Simulation summary

[DFT-r2SCAN] C3 Ga3 Ti2 Zr4 [C2/c]: resistivity times mean free path along worst axis = 54.1 ×10⁻¹⁶ Ω m²